crystal & system & method & remark & minimum segregation energy over all sites, relative to a substitutional site in bulk CuAl$_{2}$ (negative if bound) [eV] \\
\hline
substitutional In on the Cu sublattice at the Σ5 (310)/[001] STGB in θ-CuAl$_{2}$ & one solute per 0.91 nm² of boundary area & r2SCAN & not checked against measurements & -0.30 \\